H-terminated Ge(111) (one H per surface Ge atom), etch step (*Ge)2GeCl2 + HCl(g) → (*Ge)GeCl3 + *GeH (HCl breaking the Ge-Ge back bond; once the site has reacted with 1 HCl), lateral cell size: 1.25 nm²
functional: transition-state theory on HSE06-D3(BJ)//r2SCAN+rVV10 with a ωB97M-V cluster correction
remark: r2SCAN+rVV10 missed its lab check on barriers
log10 of the elementary-step rate per free surface site in s⁻¹ from the gas at p = 1 Torr and T = 25 °C: -29.0
log10 of the elementary-step rate per free surface site in s⁻¹ from the gas at p = 1 Torr and T = 250 °C: -15.1
log10 of the elementary-step rate per free surface site in s⁻¹ from the gas at p = 1 Torr and T = 600 °C: -7.6
decadic logarithm of the barrier-crossing rate constant in s⁻¹ from the adsorbed state at 25 °C: -23.4
decadic logarithm of the barrier-crossing rate constant in s⁻¹ from the adsorbed state at 250 °C: -8.0

SiO₂(101) (α-cristobalite) with 2.4 trimethylsiloxy groups and 2.4 OH per nm², reaction O-H* + InMe3 → O-InMe2* + CH4 (first ligand exchange), computational cell spanning 1.63 nm^2
functional: transition-state theory on rev-vdW-DF2//r2SCAN+rVV10
remark: r2SCAN+rVV10 missed its lab check on barriers
common logarithm of the reaction rate in s⁻¹ per open site under 1 Torr of reactant gas at 100 °C: -2.2
common logarithm of the reaction rate in s⁻¹ per open site under 1 Torr of reactant gas at 200 °C: -1.9
common logarithm of the reaction rate in s⁻¹ per open site under 1 Torr of reactant gas at 300 °C: -1.7
common logarithm of the reaction rate in s⁻¹ per open site under 1 Torr of reactant gas at 400 °C: -1.5
decadic logarithm of the unimolecular rate constant (s⁻¹) for reaction of the adsorbed complex at 100 °C: 5.1
decadic logarithm of the unimolecular rate constant (s⁻¹) for reaction of the adsorbed complex at 200 °C: 6.7

bare rutile SnO2(110), ligand transfer O* + CF4 → O-CF3* + F*, which hands F to a top Sn atom (originally bonded to 5 O), 1.29 nm² cell
functional: transition-state theory on RPBE//r2SCAN+rVV10
remark: not checked against measurements; sensitive to the slab's thickness
log10 of the gas-surface reaction rate per open site in s⁻¹ at 1 Torr and 150 °C, gas phase as the initial state: -24.1
log10 of the gas-surface reaction rate per open site in s⁻¹ at 1 Torr and 250 °C, gas phase as the initial state: -19.0
log10 of the gas-surface reaction rate per open site in s⁻¹ at 1 Torr and 350 °C, gas phase as the initial state: -15.6

glassy AlF₃, ligand transfer F* + BCl3 → Cl* + BFCl2, which hands Cl to a top Al atom (originally bonded to 5 F), in-plane supercell area: 1.39 nm2
functional: transition-state theory on ωB97M-V//r2SCAN+rVV10
remark: r2SCAN+rVV10 missed its lab check on barriers; one site of one small amorphous model; the barrier may be largely the molecule's release from another site
log10 of the gas-surface reaction rate per open site in s⁻¹ at 1 Torr and 150 °C, gas phase as the initial state: 2.3
log10 of the gas-surface reaction rate per open site in s⁻¹ at 1 Torr and 250 °C, gas phase as the initial state: 2.0
log10 of the gas-surface reaction rate per open site in s⁻¹ at 1 Torr and 350 °C, gas phase as the initial state: 1.9
common logarithm of the elementary-step rate constant in s⁻¹ at 150 °C, referenced to the adsorbed state: 5.7
common logarithm of the elementary-step rate constant in s⁻¹ at 250 °C, referenced to the adsorbed state: 6.9
common logarithm of the elementary-step rate constant in s⁻¹ at 350 °C, referenced to the adsorbed state: 7.7

4H-SiC(0001):H, one H atom per outermost Si, reaction Si-H* + WF6 → Si-WF5* + HF (ligand exchange on a hydrogen-ended surface), computational cell spanning 0.98 nm^2
functional: transition-state theory on HSE06-D3(BJ)//r2SCAN+rVV10 with a ωB97M-V cluster correction
remark: not checked against measurements; a lower path may exist; on the hexagonally stacked one of this polytype's two terraces
common logarithm of the reaction rate in s⁻¹ per open site under 1 Torr of reactant gas at 100 °C: -38.9
common logarithm of the reaction rate in s⁻¹ per open site under 1 Torr of reactant gas at 200 °C: -30.3
common logarithm of the reaction rate in s⁻¹ per open site under 1 Torr of reactant gas at 300 °C: -24.7
common logarithm of the reaction rate in s⁻¹ per open site under 1 Torr of reactant gas at 400 °C: -20.7
decadic logarithm of the unimolecular rate constant (s⁻¹) for reaction of the adsorbed complex at 100 °C: -31.6
decadic logarithm of the unimolecular rate constant (s⁻¹) for reaction of the adsorbed complex at 200 °C: -22.3

β-Si3N4(0001) with 6.0 Si-H and 6.0 NH per nm², etch step (*N)2(*NH)SiH + H2O(g) → (*N)(*NH)SiH(OH) + *NH (H2O breaking the Si-N back bond (to *N)), 1.50 nm² cell
functional: transition-state theory on rev-vdW-DF2//r2SCAN+rVV10
remark: r2SCAN+rVV10 missed its lab check on barriers
log10 of the elementary-step rate per free surface site in s⁻¹ from the gas at p = 1 Torr and T = 25 °C: -14.9
log10 of the elementary-step rate per free surface site in s⁻¹ from the gas at p = 1 Torr and T = 250 °C: -7.8
log10 of the elementary-step rate per free surface site in s⁻¹ from the gas at p = 1 Torr and T = 600 °C: -3.8
decadic logarithm of the barrier-crossing rate constant in s⁻¹ from the adsorbed state at 25 °C: -10.0
decadic logarithm of the barrier-crossing rate constant in s⁻¹ from the adsorbed state at 250 °C: -0.7
decadic logarithm of the barrier-crossing rate constant in s⁻¹ from the adsorbed state at 600 °C: 4.2

otherwise H-terminated Si(001)-(2×1) with rebonded SB steps, reaction SbH3(g) → SbH2* + H* (dissociative adsorption) at the two atoms of the upper terrace's last dimer (bare Si and bare Si), 4.73 nm² simulation cell
functional: transition-state theory on RPBE//r2SCAN+rVV10
remark: r2SCAN+rVV10 missed its lab check on barriers; a barrierless path may exist; a lower path may exist
common logarithm of the barrier-crossing frequency per free site, in s⁻¹, from the gas at 1 Torr and 400 °C: 0.8
common logarithm of the barrier-crossing frequency per free site, in s⁻¹, from the gas at 1 Torr and 600 °C: 1.3
common logarithm of the barrier-crossing frequency per free site, in s⁻¹, from the gas at 1 Torr and 800 °C: 1.6
common logarithm of the barrier-crossing frequency per free site, in s⁻¹, from the gas at 1 Torr and 1000 °C: 1.8

bare MgO(100), etch step NF3(g) → F (on 1 Mg) + NF2 (on 3 Mg and 1 O), with the surface's O-Mg and Mg-O parted (NF3 breaking its N-F bond), 1.41 nm² cell
functional: transition-state theory on r2SCAN+rVV10
remark: not checked against measurements
log10 of the elementary-step rate per free surface site in s⁻¹ from the gas at p = 1 Torr and T = 25 °C: -9.6
log10 of the elementary-step rate per free surface site in s⁻¹ from the gas at p = 1 Torr and T = 250 °C: -4.5
log10 of the elementary-step rate per free surface site in s⁻¹ from the gas at p = 1 Torr and T = 600 °C: -1.6
decadic logarithm of the barrier-crossing rate constant in s⁻¹ from the adsorbed state at 25 °C: -3.6
decadic logarithm of the barrier-crossing rate constant in s⁻¹ from the adsorbed state at 250 °C: 3.5
decadic logarithm of the barrier-crossing rate constant in s⁻¹ from the adsorbed state at 600 °C: 7.3